DFT results

Compound, Symmetry, Theory, Result
Cu2LiCsSe3, P4_2/mmc, r²SCAN, D_calc 5.09 g cm⁻³; atomization energy per atom 3.25 eV/atom; electronic DOS g(EF) 0.656 per eV per atom
Au4Ho3, R-3, GGA-PBE, heat of formation -0.9 eV/atom